Computed values

CrAl$_4$ (I4/m), (100) face, 9.7 Å slab by GGA-PBEsol => electron work function 4.5 eV
MgTiAu$_4$ (P4/mmm), (110) face, 9.6 Å slab by r2SCAN meta-GGA => electron work function 4.5 eV
BaPd2SnSb (P4/nmm), (100) surface, 7.0 Å film by HISS => electron work function 3.6 eV
Pt$_4$Au$_5$ (I4/mmm), (110) face, 6.0 Å slab by r2SCAN+D3(BJ)-ATM+SOC => electron work function 5.7 eV
AuCu$_5$Sn$_6$ (P-31m), (11-20) face, 3.6 Å slab by r2SCAN meta-GGA => electron work function 4.4 eV
YPtAg (Cmcm), (010) face, 19.0 Å slab by r2SCAN meta-GGA => electron work function 2.6 eV
RuCoGa2 (Fm-3m), (110) surface, 4.1 Å film by r2SCAN meta-GGA => electron work function 4.5 eV
Ta5Te2, Sb substituting for Ta (next to 13 Ta and 1 Te) in a sheet, 1 in 20 by DFT-LDA (remark: doubtful) => electron work function 4.3 eV
Pb$_8$Te (I4/mmm), (001) face, 5.0 Å slab by HSEsol (remark: doubtful) => electron work function 3.7 eV
TaW$_5$ (C2/m), (100) face, 14.3 Å slab by HSE12s => electron work function 4.1 eV
YZr$_2$N$_3$ (I4/mmm), (001) face, 20.9 Å slab by DFT-LDA => electron work function 2.8 eV
Ta4GaB (P4/mcc), (101) surface, 9.6 Å film by GGA-PBEsol => electron work function 3.9 eV
SrNi$_4$Ga$_2$ (I4/mcm), (101) face, 7.9 Å slab by r2SCAN meta-GGA => electron work function 3.4 eV
Sc3Ru2Al (P4/mmm), (101) surface, 6.1 Å film by HSE06 hybrid DFT => electron work function 3.6 eV
Fe5PtPdNi3 (Amm2), (010) surface, 7.2 Å film by BLYP => electron work function 4.1 eV
TaIrRh (P6$_3$/mmc), (10-10) face, 3.8 Å slab by vdW-DF2 => electron work function 4.1 eV
La$_3$Pt$_4$Ge$_2$ (C2/m), (010) face, 8.6 Å slab by GGA-PBEsol => electron work function 3.8 eV
Y$_5$Ag (P4/mmm), (110) face, 5.0 Å slab by r2SCAN meta-GGA => electron work function 2.7 eV
ZrPdSn (Pnma), (100) face, 13.0 Å slab by HSE06 hybrid DFT => electron work function 4.3 eV
Pt$_4$Pd$_4$Bi (I4/mmm), (110) face, 12.0 Å slab by HISS => electron work function 5.5 eV
In$_2$S$_2$Se, neutral Se vacancy ($\mathrm{V_{Se}}$) in a sheet, 35-atom host supercell by DFT-LDA => electron work function 5.5 eV
Nb$_{11}$Mo (Cmmm), (010) face, 13.8 Å slab by r2SCAN meta-GGA => electron work function 4.6 eV
FeIr$_2$Pt (I-4m2), (100) face, 3.8 Å slab by HSE06 hybrid DFT => electron work function 5.0 eV
V$_4$Cr$_2$Mn$_3$ (P-3m1), (0001) face, 14.9 Å slab by WC => electron work function 3.9 eV
WMo2Ge4Si2 (Fmm2), (010) surface, 12.1 Å film by HSE06 hybrid DFT => electron work function 4.7 eV
MgScS$_2$ (R-3m), (10-10) face, 10.4 Å slab by r2SCAN+D3(BJ)-ATM => electron work function 4.0 eV
TiTaMo$_2$ (Cmcm), (010) face, 8.9 Å slab by r2SCAN meta-GGA => electron work function 4.6 eV
nickel selenide (NiSe) (R-3m), freestanding sheet, 3 ML by HSE06+D3(BJ) => electron work function 5.0 eV
Sn$_2$Te$_3$ (R-3m), freestanding sheet, 3 ML by GGA-PBEsol => electron work function 4.9 eV
Ti4NiZn (P4/mmm), (110) surface, 4.2 Å film by HSE06 hybrid DFT => electron work function 3.9 eV
BaGa (I4/mmm), (100) face, 14.6 Å slab by HSE06 hybrid DFT => electron work function 3.1 eV
TaCo$_6$Si$_6$ (P6/mmm), (10-11) face, 3.6 Å slab by GGA-PBEsol => electron work function 4.9 eV